First-principles data

r2SCAN predicts that Tb3PdGe3 [C2/m] (remark: 4f moments left out) has a net spin moment of 0.00 μB per atom.